{"formula": "tetragonal MgZnY4Sc2N2", "sg": "I4/mmm", "xc": "HSE12s", "remark": "doubtful: the cell and its end members may not have kept one structure", "energy of mixing from MgY2ScN and ZnY2ScN in the P4/mmm structure [meV/atom]": 7.786}